At the PBEsol ΔSCF on r2SCAN+rVV10 geometries level, a surface Zr atom (bonded to 6 O, and to O of the adsorbate; 0.8 Å below the adsorbate-free surface's top heavy atom; one of 2 alike) beside intact adsorbed acetic acid on bare monoclinic-phase ZrO2 (-111) substrate (coverage 0.75 per nm²) (remark: its lab check passed, but had no case like this; its calibration, in a metal, may not carry over; at best metastable, as a reacted form is lower; less sure for a transition metal in a compound) shows an EB(Zr 3d5/2) (adsorbate-free surface E_vac = 0, calibrated to one experimental line) of 186.34 eV.